PBE+D3(BJ) gives Li$_{2}$CuClBr$_{2}$ [#156] an average electron effective mass of 0.36 mₑ.
GGA-PBEsol gives the Pt-Ag-Cu-Al compound Pt$_{5}$AgCu$_{3}$Al$_{3}$ [#10] (-3% (100) biaxial strain) (remark: doubtful) a strain energy E$_{s}$ of 27.06 meV atom⁻¹.